[RPA+rSE@PBEsol//r2SCAN+rVV10] ZnEt2 adsorbed on α-cristobalite SiO2(101) with 2.4 OSiMe3 and 2.4 OH per nm², molecular adsorbate, areal density 0.61 nm⁻² (remark: not checked against measurements; distant slab atoms move, so it may depend on the cell's size; one of several forms of this termination): energy of adsorption, negative when adsorption is favorable = -0.85 eV
[RPA+rSE@PBEsol//r2SCAN+rVV10] RuCp2 adsorbed on chlorinated monoclinic HfO2(-111), with 2.3 terminal Cl and 6.9 bridging Cl per nm², molecular adsorbate, areal density 0.76 nm⁻² (remark: not checked against measurements): energy of adsorption, negative when adsorption is favorable = -0.48 eV
[rev-vdW-DF2//r2SCAN+rVV10] ZnMe2 adsorbed on Si(100)-(2×1), with one OH and one H on each dimer, and every OH on the same side of the row, molecular adsorbate, areal density 0.85 nm⁻² (remark: not checked against measurements): energy of adsorption, negative when adsorption is favorable = -0.43 eV
[rev-vdW-DF2//r2SCAN+rVV10] BCl3 adsorbed on the fluorinated α-Al2O3(0001) surface with a bridging F density of 15.3 nm⁻², molecular adsorbate, areal density 0.73 nm⁻² (remark: not checked against measurements): energy of adsorption, negative when adsorption is favorable = -0.26 eV